{"compound": "Si28B6P4O75 model of BPSG with three B and two P for every 14 Si", "system": "reaction B-O + HF → B-F + H-O of one molecule with one B-O bond, at one 1.36 Å bond picked for a low transition state, with the attacked B bonded to 3 O, and the leaving O to 1 B and 1 Si at an angle of 139° to the bond, with the molecule beside it, before it reacts", "method": "r²SCAN+rVV10", "remark": "the glass is a bond-switching model", "B(attacked)–O(leaving) distance [Å]": 1.37, "distance between the attacked B and the F of the molecule [Å]": 2.41, "separation of the migrating hydrogen from the molecule-derived fluorine [Å]": 0.96, "distance of the transferred hydrogen atom from the leaving oxygen atom [Å]": 3.14}